barium silver antimonide BaAg$_{2}$Sb$_{2}$ in #139 by r2SCAN => E$_{form}$ -0.58 eV atom⁻¹
Ca3Cu2Al2As4 in R-3m by r²SCAN+rVV10 => E$_{form}$ -0.88 eV atom⁻¹
molybdenum technetium aluminum silicide Mo$_{2}$TcAl$_{2}$Si$_{4}$ in #21 by r2SCAN => E$_{form}$ -0.50 eV atom⁻¹
ScTaS4 in P2/c by r²SCAN+rVV10 => E$_{form}$ -1.45 eV atom⁻¹